Simulation summary

## NiPtTi2 (#11)
r2SCAN results
energy of formation: -0.7 eV/atom

## AuSi4P2 (#12)
SevenNet-0 (machine-learned potential) results
volume: 17 Å³/atom

## AgOsTaO6 (#149), biaxial ε∥ = +1%, (0001) plane
r2SCAN results
net moment: 0.2 μB/atom

## ZnCo5Fe2 (#139)
HSE06 results
density of states within about 0.2 eV of the Fermi level: 0.225 states/eV per atom
spin polarisation near the Fermi level: -1.45 %
largest spin moment on one atom: 3.211 μB

## Nb2ZrS4Te2 (P-3m1)
PBEsol+DMFT results
largest lasting moment of a d shell in the paramagnet: 0.264 μB
largest instantaneous moment of a d shell: 1.740 μB
mass enhancement of the quasiparticles: 1.152

## Ni3CuV4 (#42)
r2SCAN results
density of states within about 0.2 eV of the Fermi level: 1.088 states/eV per atom

## wolframite-type TaGaO4, biaxial ε∥ = -1%, (010) plane
r2SCAN results
volume: 10 Å³/atom

## YNiAu4 (F-43m), on the lattice of YPdAu4
rSCAN results
calculated band gap: 0.0 eV

## InS (P63/mmc), at 2 GPa
HSE06+D3 results
calculated band gap: 1.8 eV
experimental value: InS (orthorhombic, Pnnm) at ambient pressure: band gap = 1.9 eV

## Au4Ti (#87), +1.5% uniaxial strain parallel to [100]
HISS results
volume: 17 Å³/atom

## Al2SSe2 (#9)
PBEsol results
mean electron mass: 0.22 m_e

## SO3 (#114)
r²SCAN+D3(BJ) results
onset of strong absorption (10 per μm): 7.248 eV
reflectance at 589 nm: 6.468 %
refractive index at 589 nm: 1.682
extinction coefficient at 589 nm: 0.000
refractive index at 193 nm: 2.002
extinction coefficient at 193 nm: 0.003

## Sn2Zn2As3P (#5)
PBEsol results
volume: 24 Å³/atom

## hcp Fe (#194), sheared by +1.2% between the [11-20] and [1-100] axes
PBEsol results
density of states within about 0.2 eV of the Fermi level: 1.187 states/eV per atom
mean Fermi velocity: 3.674 10⁵ m/s
energy relative to the unstrained cell: 0.911 meV/atom
shear stress: 2.450 GPa

## AlAg2 (#59), biaxial ε∥ = -1%, (001) plane
r2SCAN results
longest distance from Al to its first shell of neighbours: 2.938 Å
strain normal to the (001) plane: 0.998 %

## CuCa2LiO4 (#123)
vdW-DF2 results
lowest optical phonon at the zone centre (negative if imaginary): 129.4 cm⁻¹

## C10H12N2Te4 (#2)
HSE06+D3(BJ) results
remark: doubtful: it includes the strain energy of another functional's geometry
energy of formation: 0.1 eV/atom

## Ru4MoV5 (#123)
MACE-MPA-0 (machine-learned potential) results
lowest optical phonon at the zone centre (negative if imaginary): 65.86 cm⁻¹

## SnFeMn (#62), biaxial ε∥ = -3.6%, (001) plane
PBEsol results
lattice constant a: 5.092 Å
lattice constant b: 4.011 Å
lattice constant c: 8.153 Å
density: 9.155 g/cm³
mean distance to the nearest neighbour: 2.551 Å
shortest distance from Mn to its first shell of neighbours: 2.618 Å

## Ag3Rb2KO6 (#12), ordered, space group C2/m, 67% unlike pairs
PBEsol results
volume: 17 Å³/atom

## AlRhU (#189), +0.75% uniaxial strain parallel to [0001]
HSE06 results
density of states within about 0.2 eV of the Fermi level: 0.469 states/eV per atom
spin polarisation near the Fermi level: 10.00 %
largest spin moment on one atom: 1.983 μB
experimental value: unstrained AlRhU (ZrNiAl type, P-62m): ordered moment = 0.94 μB (for U, polarized neutron diffraction)

## C6Cl4O2 (#14), +4.5% biaxial strain in (001), no Poisson relaxation
HSE06+D3 results
mean distance to the nearest neighbour: 1.414 Å
shortest distance from Cl to its first shell of neighbours: 1.685 Å
longest distance from Cl to its first shell of neighbours: 1.686 Å

## SrFeBi2O6 (R3)
B1WC results
net moment: 0.4 μB/atom

## CaMgZn2Se4 (Pm)
HSE06 results
remark: doubtful: a label or description may not fit the structure that was computed
calculated band gap: 2.3 eV

## HfLaSbO6 (#149)
r2SCAN results
remark: doubtful
hole mass (harmonic mean over directions): 3.427 m_e

## AlPt2Mn2Ti2Ge (#115)
PET-OMat-S (machine-learned potential) results
elastic constant C44: 77.88 GPa
Poisson's ratio (Hill average): 0.359
longitudinal speed of sound in a polycrystal: 4.890 km/s
transverse speed of sound in a polycrystal: 2.293 km/s
elastic Debye temperature: 319.8 K

## NiMo2W (#166), constrained to the NbMo2Ni lattice
HSEsol results
calculated band gap: 0.0 eV

## Ag4Au5Sb (#156)
r2SCAN results
energy of formation: 0.1 eV/atom

## AgMo6Se8 Chevrel phase
PBEsol+DMFT results
largest lasting moment of a d shell in the paramagnet: 0.156 μB
largest instantaneous moment of a d shell: 1.735 μB
mass enhancement of the quasiparticles: 1.115

## Hg3Mg2Te5 (#119), biaxial ε∥ = +0.8%, (001) plane
SevenNet-0 (machine-learned potential) results
volume: 36 Å³/atom

## Mg2CdSe2Te (Cmc21)
LMBJ results
remark: doubtful
hole mass (harmonic mean over directions): 0.723 m_e

## GaSc5N6 (#123)
TPSS results
remark: doubtful: the gap is so narrow that the bands may be crossed or inverted
calculated band gap: 0.1 eV